Calculated properties

Task: estimate the DFT (PBEsol) result for a Zn dopant on a Ga site (Zn_Ga) (14-fold site) in Ir3PtGa4 (P4/mmm) (1 out of 16).
Answer: substitution energy 0.26 eV

Task: estimate the PET-OMAD-S (machine-learned potential) result for an In dopant on a Zr site (In_Zr) in ZrSi2 (C2/c) (1 out of 10).
Answer: substitution energy 4.69 eV

Q: What does r2SCAN meta-GGA give for an Ir dopant on a Pd site (Ir_Pd) in ThPdPb (F-43m) (1 out of 8)?
A: The substitution energy is 0.44 eV.

Task: estimate the PET-OMat-S (machine-learned potential) result for Fe substituting for Ni in Ni2Zn3Ge (Fd-3m) (1 in 8).
Answer: substitution energy 0.58 eV

Task: estimate the SevenNet-0 (machine-learned potential) result for an Au dopant on a Cu site (Au_Cu) in GdAgCu4 (F-43m) (1 out of 16).
Answer: substitution energy -0.53 eV

Task: estimate the MACE-MPA-0 (machine-learned potential) result for a W dopant on a Mo site (W_Mo) (site 2 of 4) in VMo7 (P4/mmm) (1 out of 28).
Answer: substitution energy -0.03 eV

Task: estimate the HSE06 hybrid DFT result for a vanadium dopant on a Hf site in Ba2YHfO6 (Fm-3m) (1 out of 4) (remark: doubtful: the cell isn't fully relaxed).
Answer: substitution energy 0.38 eV

Task: estimate the HSE06 hybrid DFT result for a Pb dopant on a Ge site (Pb_Ge) (next to 2 Ge, 4 Hf and 3 Zr) in ordered Hf0.5Zr0.5Ge (Pmc21) (1 out of 16) (remark: doubtful: it includes the strain energy of another functional's geometry).
Answer: substitution energy 2.13 eV

Task: estimate the PET-MAD-S 1.6 (machine-learned potential) result for a Tl dopant on a Ga site (Tl_Ga) (next to 2 Ga, 6 Zn and 4 Zr) in Zr2Zn3Ga3 (Pmmm) (1 out of 12).
Answer: substitution energy 1.13 eV

Task: estimate the PET-OMAD-S (machine-learned potential) result for a Ca dopant on a Ba site (Ca_Ba) in Ba2SrMgO (P4/mmm) (1 out of 12).
Answer: substitution energy -0.12 eV

Task: estimate the SG4 result for Cd substituting for Bi in MgCu4Bi (F-43m) (1 in 4) (remark: doubtful).
Answer: substitution energy -0.68 eV

Q: What does PET-MAD-S 1.6 (machine-learned potential) give for a Bi dopant on a Sn site (Bi_Sn) (site 7 of 8) in ordered Sn0.5Ge0.1875Si0.3125 (Pm) (1 out of 16)?
A: The substitution energy is 0.57 eV.

Q: What does DFT (PBEsol) give for a Cd dopant on a Na site (Cd_Na) in NaInGe (F-43m) (1 out of 8)?
A: The substitution energy is 0.86 eV.

Q: What does r2SCAN+rVV10 give for Zn substituting for Ni in PtNiCu2 (I4/mmm) (1 in 8) (remark: doubtful: it includes the strain energy of another functional's geometry)?
A: The substitution energy is -1.09 eV.

Task: estimate the r2SCAN+rVV10 result for a Mg dopant on an Al site (Mg_Al) (site 2 of 2) in Ga2AlN3 (Pm) (1 out of 8).
Answer: substitution energy 3.33 eV

Task: estimate the MS0 result for a Ta dopant on a Zr site (Ta_Zr) in ZrPd2Cu (Pmmn) (1 out of 8) (remark: doubtful: it includes the strain energy of another functional's geometry).
Answer: substitution energy 1.14 eV

Q: What does MACE-MPA-0 (machine-learned potential) give for a Pt dopant on a Pd site (Pt_Pd) (site 3 of 3) in Pd5Sn (C2/m) (1 out of 30)?
A: The substitution energy is 0.12 eV.

Task: estimate the r2SCAN meta-GGA result for a Zn dopant on a Sc site (Zn_Sc) in wolframite-type ScNbO4 (P2/c) (1 out of 8).
Answer: substitution energy 8.16 eV

Task: estimate the PET-OMat-S (machine-learned potential) result for a Cu dopant on an Ir site (Cu_Ir) in W3Mo3RuIr (R3) (1 out of 4).
Answer: substitution energy 1.23 eV

Task: estimate the DFT (PBEsol) result for a Ta dopant on an In site (Ta_In) in chalcopyrite CuInS2 (I-42d) (1 out of 8).
Answer: substitution energy 1.09 eV

Task: estimate the PET-OMat-S (machine-learned potential) result for a Cu dopant on a Co site (Cu_Co) in CoAl5 (I4/mcm) (1 out of 4).
Answer: substitution energy 1.45 eV

Task: estimate the DFT-LDA result for a Sb dopant on an As site (Sb_As) in ordered MgSiP1.5As0.5 (C2) (1 out of 8) (remark: doubtful: it includes the strain energy of another functional's geometry).
Answer: substitution energy 0.79 eV

Q: What does HSE06 hybrid DFT give for a Te dopant on an As site (Te_As) in ordered ScP0.25As0.25Sb0.5 (P2/m) (1 out of 4) (remark: doubtful: it includes the strain energy of another functional's geometry)?
A: The substitution energy is 0.38 eV.

Task: estimate the r2SCAN+SOC result for a Sn dopant on an Al site (Sn_Al) (5-fold site) in ordered BaIn2.5Al1.5 (C222) (1 out of 9) (remark: doubtful: it includes the strain energy of another functional's geometry).
Answer: substitution energy -0.11 eV

Task: estimate the r2SCAN+rVV10 result for V substituting for W in WMoS2Se2 (Pmn21) (1 in 4).
Answer: substitution energy -0.32 eV

Q: What does DFT-LDA give for a Pb dopant on an In site (Pb_In) in HgInCl (I4/mmm) (1 out of 10) (remark: doubtful: it includes the strain energy of another functional's geometry)?
A: The substitution energy is 0.30 eV.

Q: What does r2SCAN meta-GGA give for K substituting for Eu in EuPt4In (F-43m) (1 in 4)?
A: The substitution energy is 2.91 eV.

Q: What does HSE06 hybrid DFT give for a K dopant on a La site (K_La) (next to 6 La and 6 Sc) in La2Sc (R32) (1 out of 16)?
A: The substitution energy is 1.62 eV.

Q: What does r2SCAN meta-GGA give for a Sc dopant on a Ta site (Sc_Ta) in MgTa2O6 (P42/mnm) (1 out of 8)?
A: The substitution energy is 4.01 eV.

Q: What does DFT (PBEsol) give for Hf substituting for Ti in Ti2CoPd (P4/mmm) (1 in 16)?
A: The substitution energy is 0.09 eV.

Q: What does DFT-LDA give for a Bi dopant on a Cu site (Bi_Cu) in CuCr2Se4 (I41/amd) (1 out of 4) (remark: doubtful: it includes the strain energy of another functional's geometry)?
A: The substitution energy is 1.53 eV.

Task: estimate the MACE-MPA-0 (machine-learned potential) result for an Y dopant on an Au site (Y_Au) (next to 10 Au and 2 Sn) in Au5Sn (R32) (1 out of 20).
Answer: substitution energy -2.43 eV